According to r²SCAN+rVV10, monoclinic ordered Y3IrTe1.5Se0.5 [C2/m, monoclinic] has a C44 of 59.6 GPa, a C55 of 35.8 GPa, a C66 of 30.8 GPa, a C15 of 7.1 GPa, a C25 of -7.4 GPa and a C35 of -6.7 GPa. According to r2SCAN, trigonal ScMgCu2Ga2 [P-3m1, trigonal] has an unscreened Drude plasma energy of 5.86 eV, a minimum principal-axis bare plasma energy ħω_p,min of 5.28 eV, a lowest plasmon excitation energy of 13.76 eV, a plasmonic figure of merit −ε′/ε″ at 633 nm of 0.26, a solar absorptance at zero transmittance of 39 % and a visible light transmission (VLT) through a 10 nm film of 37 %. According to r2SCAN, orthorhombic Sc6Ni18Si11 [Immm, orthorhombic] has a volume of 12.3 Å3/atom. At the r2SCAN level, hexagonal ScZr6In [P-6m2, hexagonal] shows a R(450 nm) of 56 %, a R(550 nm) of 58 %, a R(633 nm) of 59 % and a R(650 nm) of 59 %. According to r2SCAN, tetragonal YSc2Ir3 [P4/mmm, tetragonal] has a mean atoms-in-molecules (AIM) basin volume for Y of 13.4 Å^3, a mean atoms-in-molecules (AIM) basin volume for Sc of 9.5 Å^3 and a mean atoms-in-molecules (AIM) basin volume for Ir of 24.5 Å^3. At the HSE06 level, triclinic ordered CuW0.75Mo0.25O4 [P1, triclinic] shows a max abs(m) in Cu atomic spheres of 0.77 Bohr magnetons. At the r2SCAN level, triclinic Ni8Pt6Zn [P-1, triclinic] shows a magnetic polarization J of 0.49 T and a spin polarisation at the Fermi level of -61 %. At the r2SCAN level, trigonal Cs2Sb2B2O7 [P-3m1, trigonal] shows a me* (DOS) of 1.4 m₀, an effective conduction band density of states (300 K) of 4.2e+19 cm⁻³, an energy difference between the first and second conduction bands of 2.12 eV, a hole eff. mass of 2.1 m₀, a hole DOS effective mass of 4.4 m₀ and a 300 K effective density of valence-band states NV of 2.3e+20 cm⁻³. According to HSE06, orthorhombic Ag2MgTeSe4 [Imma, orthorhombic] has a calculated band gap with SOC of 0.00 eV. At the r2SCAN level, Sc5Cu2Al4 [Pbam] shows an ε2 at 3 eV excluding the intraband (Drude) term of 12 and an ε2 at 5 eV excluding the intraband (Drude) term of 7.9. At the r2SCAN level, Ca2Rh3GaGe4 [P-4m2] shows a Ca-3d N(EF) per eV per Ca atom of 0.36, a Rh-4d N(EF) per eV per Rh atom of 0.68, a Ga-4s N(EF) per eV per Ga atom of 0.039, a Ga-4p N(EF) per eV per Ga atom of 0.20, a Ge-4s N(EF) per eV per Ge atom of 0.039 and a Ge-4p N(EF) per eV per Ge atom of 0.46. At the r2SCAN level, rhombohedral Li2AgLaCl6 [R3, rhombohedral] shows a heat of formation of -2.02 eV atom⁻¹. At the r2SCAN level, tetragonal Zr5Mn4Ni [P4/mmm, tetragonal] shows an electric field gradient Vzz at Ni of -2.13 ×10²¹ V/m², a Ni quadrupolar asymmetry parameter ηQ of 0.00, a magnitude of e²qQ/h at the Ni site of 8.36 MHz and a highest pure quadrupole resonance frequency of nickel of 4.18 MHz. At the r2SCAN level, tetragonal Mg2TiRh3 [P4/mmm, tetragonal] shows a G of 75.4 GPa, a Young's modulus E of 194 GPa, a Poisson ratio (ν) of 0.28, a calculated density of 7.63 g/cm3, a B of 149 GPa and a universal anisotropy index A^U of 0.04. At the r²SCAN+U level, Sr3CaFe4O12 [Amm2] shows a magnetic polarization J of 0.83 T and a spin polarisation at the Fermi level of 100 %. According to r2SCAN, orthorhombic SrSn [Pnma, orthorhombic] has a number of electrons in occupied 5s states per Sn atom of 1.6, an EF-referenced center of mass of the occupied Sn 5s partial DOS of -7.48 eV, a number of electrons in occupied 5p states per Sn atom of 3.6 and an EF-referenced center of mass of the occupied Sn 5p partial DOS of -2.17 eV. According to r²SCAN+U, monoclinic Ba4MgU3O12 [C2/m, monoclinic] has a number of electrons in occupied 2p states per O atom of 4.9 and a centroid of the occupied O 2p PDOS (E_VBM = 0) of -4.43 eV. At the r2SCAN level, rhombohedral Mg3Ni2In2 [R-3m, rhombohedral] (remark: metallic, and in good metals electrons carry most of the heat) shows a ratio of bulk modulus to shear modulus of 2.26, a longitudinal sound velocity of 4.60 km/s, a shear-wave speed cs of 2.43 km/s, an average speed of sound of 2.71 km/s, a characteristic Debye temperature Θ of 310 K and a minimal lattice thermal conductivity (k_min) of 0.78 W/(m·K). At the r2SCAN level, orthorhombic Nb2Rh5Ga [Pbam, orthorhombic] shows a CIE L* of 82, an a* (CIELAB colour) of 1, a CIE 1976 b* coordinate of -2 and a chroma (C*ab) of 2. At the r2SCAN level, La4PdS7 [C2/m] shows a mean atoms-in-molecules (AIM) basin volume for La of 21.1 Å^3, a mean atoms-in-molecules (AIM) basin volume for Pd of 21.0 Å^3 and a mean atoms-in-molecules (AIM) basin volume for S of 27.6 Å^3. At the r2SCAN level, orthorhombic Sr2Rh5Ge4 [Fmmm, orthorhombic] shows a C11 of 222 GPa, a C12 of 56.3 GPa, a C13 of 97.4 GPa, a C22 of 148 GPa, a C23 of 90.9 GPa and a C33 of 201 GPa. At the r2SCAN level, tetragonal PtAu5Zn8 [I-4, tetragonal] shows a number of electrons in occupied 5d states per Pt atom of 9.4, an EF-referenced center of mass of the occupied Pt 5d partial DOS of -3.42 eV, a number of electrons in occupied 5d states per Au atom of 9.8, an EF-referenced center of mass of the occupied Au 5d partial DOS of -4.99 eV, a number of electrons in occupied 3d states per Zn atom of 10 and an EF-referenced center of mass of the occupied Zn 3d partial DOS of -7.67 eV. According to r2SCAN, tetragonal YCu2GeSi [I4mm, tetragonal] has a dNN(Cu–Si) of 2.36 Å, a dNN(Ge–Si) of 2.40 Å and a dNN(Y–Ge) of 3.07 Å. At the r2SCAN level, HfZrBiP [P-6m2] shows a C11 of 180 GPa, a C12 of 72.6 GPa, a C13 of 87.5 GPa, a C33 of 196 GPa and a C44 of 103 GPa.